Simulation summary

r2SCAN+rVV10 gives the reaction MoCl4* → MoCl3* + Cl* (further dissociation; following MoCl5 → MoCl4* + Cl*; the grafted Mo is bonded to four W of the surface) on clean W(110) (surface cell area 1.13 nm²) (remark: not checked against measurements) an E<sub>rxn</sub> to the product, at the best site located of -0.15 eV.

ωB97M-V//ωB97X-D3(BJ) predicts that the gas-phase ion-pair formation e⁻ + GaH2(NMe3) → GaH2⁻ + NMe3⁺ + e⁻ (remark: not checked against measurements) has a thermochemical threshold E<sub>th</sub>(0 K) of 7.43 eV.

rev-vdW-DF2 gives gaseous CdC10H20N2S4 in the saturated vapor over solid Cd2(S2CNEt2)4 (molecular crystal, space group P21/c, Z = 2 in the primitive cell) (remark: this method missed its lab check on differences between like compounds; melting and decomposition are ignored; this method overstates metal-organics' vapor pressures, on average over tenfold; this functional's sublimation energies depend on the pseudopotentials) an equilibrium mole fraction at the temperature corresponding to a vapor pressure of 1 mmHg of 1.

HSE06 on r2SCAN geometries predicts that an O atom (bonded to 1 In, 1 Ga and 1 Zn; 3.30 Å from the defect) at an O vacancy holding one H (charge +1; as H on metal; the missing O was bonded to 2 In and 1 Ga; nearest metals Ga at 1.8 Å, In at 2.2 Å, In at 3.0 Å, Ga at 3.7 Å and Ga at 3.7 Å) in amorphous InGaZnO<sub>4</sub> (remark: such values missed their lab check; a learned potential made the glass) has an oxygen-17 quadrupolar coupling C_Q of 5.09 MHz.